First-principles data

Task: estimate the rev-vdW-DF2 result for pseudomorphic Re on bare cubic TaN(100) (remark: the same calculation in r2SCAN+rVV10 missed its lab check on wetting; includes a change of the substrate itself; a soft, vacancy-free slab, unlike the real crystal).
Answer: film growth energy per atom for monolayer 3, referenced to the relaxed bulk metal 0.28 eV